At the transition-state theory on optB88-vdW//r2SCAN+rVV10 (no better than guessing on published processes) level, the initial uptake of isopropoxodimethylaluminium after the inhibitor (dimethylamino)trimethylsilane (100 Pa; a layer with a one-molecule gap in each cell wherever it stays) on clean Cu(111) vs. amorphous Al2O3 with 7.2 OH/nm² (precursor at 10 Pa) (remark: r2SCAN+rVV10 missed its lab check on sticking probabilities; first steps on ideal surfaces, not a film's selectivity; one patch of a glass that a learned potential made; the slab has a lower form; this approach missed its lab check on selectivity) shows a log10 of the relative uptake rate on Cu(111) versus Al2O3 at 150 °C of -0.1.